Computed values

Crystal, Case, Theory, Remark, Result
P-4m2 Si3Ge with 7.5×10²⁰ O atoms/cm³ occupying 6.25% of the Ge positions, "ordered alloy, periodic array of neutral dopants, at the undoped r2SCAN lattice, site symmetry mm2, no spin-orbit coupling", TASK on r2SCAN geometries, not checked against measurements; one dopant per cell can't show mixed charge states, number of mobile carriers per dopant in the bands of the host 0.00
AlN (P63mc) at a doping level of 1.3×10²¹ cm⁻³ (2.78% substitution of Al by In), "neutral dopants on a regular lattice, r2SCAN cell of the dopant-free crystal, SOC off", TASK on r2SCAN geometries, not checked against measurements, number of mobile carriers per dopant in the bands of the host 0.00
P-4m2 Si3Ge with 1.9×10²⁰ N atoms/cm³ occupying 0.521% of the Si positions, "ordered alloy, periodic neutral dopants, site beside 4 Si, r2SCAN lattice of the undoped material, site symmetry m, SOC not included", LAK on r2SCAN geometries, not checked against measurements; one dopant per cell can't show mixed charge states, number of mobile carriers per dopant in the bands of the host 0.00
AlN (P63mc) at a doping level of 1.3×10²¹ cm⁻³ (2.78% substitution of N by P), "neutral dopants on a regular lattice, r2SCAN cell of the dopant-free crystal, SOC off", DFT-r2SCAN, not checked against measurements, number of mobile carriers per dopant in the bands of the host 0.00
α-Ga2O3 (R-3c) with Mo on 6.25% of the Ga sites (2.6×10²¹ cm⁻³), "periodic array of neutral dopants, at the undoped r2SCAN lattice, no spin-orbit coupling", TASK on r2SCAN geometries, not checked against measurements; one dopant per cell can't show mixed charge states, number of mobile carriers per dopant in the bands of the host 0.00
"Sb-doped GaAs (F-43m, 6.25% of As sites substituted, 1.4×10²¹ cm⁻³)", "neutral dopants on a regular lattice, r2SCAN cell of the dopant-free crystal, SOC off", TASK on r2SCAN geometries, not checked against measurements, number of mobile carriers per dopant in the bands of the host 0.00
"Al-doped InAs (F-43m, 5.6×10²⁰ cm⁻³, 3.12% of In sites substituted)", "neutral dopant repeated periodically, cell clamped at the dopant-free r2SCAN+rVV10 lattice, SO coupling ignored", HSE06 on r2SCAN geometries, not checked against measurements, number of mobile carriers per dopant in the bands of the host 0.00; computed band gap Eg of the undoped host 0.381 eV; computed HOMO–LUMO gap of the doped supercell over the sampled k-points 0.409 eV
AlN (P63mc) with Ga on 2.78% of the Al sites (1.3×10²¹ cm⁻³), "periodic array of neutral dopants, at the undoped r2SCAN lattice, no spin-orbit coupling", HSE06 on r2SCAN geometries, not checked against measurements, number of mobile carriers per dopant in the bands of the host 0.00; computed band gap Eg of the undoped host 5.582 eV; computed HOMO–LUMO gap of the doped supercell over the sampled k-points 5.518 eV
"2H-MoTe2:Se (P63/mmc, [Se] = 5.4×10²⁰ cm⁻³, 2.08% of Te sites)", "bulk layered material, ordered neutral dopants, lattice constants fixed at pristine r2SCAN+rVV10 values, SOC neglected", r2SCAN on r2SCAN+rVV10 geometries, not checked against measurements, number of mobile carriers per dopant in the bands of the host 0.00
GaAs (F-43m) with Al on 1.56% of the Ga sites (3.4×10²⁰ cm⁻³), "periodic array of neutral dopants, at the undoped r2SCAN lattice, no spin-orbit coupling", TASK on r2SCAN geometries, not checked against measurements, number of mobile carriers per dopant in the bands of the host 0.00
boron-doped R3m InGaZnO4 with a dopant concentration of 1.4×10²¹ cm⁻³ (11.1% of the indium sites), "Ga and Zn ordered into separate layers, periodic C1h impurity centers in the neutral charge state, lattice vectors from r2SCAN before doping, SOC off", TASK on r2SCAN geometries, "not checked against measurements; another form is close in energy, and other methods may prefer it", number of mobile carriers per dopant in the bands of the host 0.00
"Bi-doped β-Ga2O3 (C2/m, 4.17% of Ga sites substituted, 1.6×10²¹ cm⁻³)", "uncharged dopants in a regular array, each next to 6 oxygen atoms, r2SCAN lattice as before doping, mirror-only site symmetry, SOC ignored", TASK on r2SCAN geometries, not checked against measurements; one dopant per cell can't show mixed charge states, number of mobile carriers per dopant in the bands of the host 0.00